Calculated properties

[r2SCANh] Hg₃BeSe₄ [I4̄2m, no. 121]: calculated minimum direct band gap = 0.79 eV, theoretical density = 7.52 g cm⁻³, decomposition energy (negative if stable) = 24 meV/atom
[r2SCAN+U] FeTiO₃ (iron titanium trioxide) [Cc, no. 9]: mass loss as O₂ in the first decomposition step = 10.5 %